We ran LAK on r²SCAN geometries on a Zn atom (bonded to 6 O; 3.73 Å from the defect) at interstitial H (charge -1; as a hydroxyl; nearest metals Zn at 2.3 Å, Ga at 2.3 Å, In at 2.6 Å, Ga at 2.7 Å and Ga at 3.2 Å) in amorphous form of InGaZnO4 (remark: such values missed their lab check; a learned potential made the glass; it may ionize in a larger cell; metals trap two of the electrons, and in HSE06 such forms are almost never as stable as charge +1; includes a lasting rearrangement of the glass) and found that its quadrupole coupling C_Q of ⁶⁷Zn is -20.8 MHz.